PBEsol gives Be4Mg2P3N(010) surface (Cm) (7.0 Å thick film) an electron affinity of 3.47 eV.
PBEsol gives Mn3Cd2Te5(11-20) surface (R3m) (9.0 Å thick film) (remark: not the ground state) an electron affinity of 4.54 eV.